According to DFT-r2SCAN, Ag$_{2}$Se [C2/m, no. 12] has a bulk modulus of 22 GPa.